Calculated properties

1. monoclinic HfO2 (P21/c), interstitial F next to interstitial H, charge +1, spin 1/2, about C1 symmetry, nucleus: Hf with 7 O at 2.05 to 2.32 Å and 1 F at 2.22 Å, 2.21 Å from the atom with the most spin: hybrid DFT (HSE06) local spin population from Voronoi analysis -0.003 electrons, d contribution to the site's PAW-sphere spin magnetisation -0.003 electrons
2. 4H-silicon carbide (P6₃mc, hexagonal), F(C) defect, on the 2b site with 4 Si neighbours at a mean 1.88 Å: r2SCAN with HSE06 band edges (remark: a charge may not be stable) zero-phonon energy for electron capture at a centre of charge +2 1.82 eV, reorganisation energy λ for electron capture by a centre of charge +2 0.69 eV, mean phonon energy ħω for electron capture at q = +2 36 meV, lower limit of the Huang-Rhys parameter for electron capture at q = +2 19.2, classical barrier for nonradiative electron capture in the +2 charge state 0.46 eV, photoluminescence linewidth at 300 K for recombination of a conduction-band electron with the defect in charge state +2 0.48 eV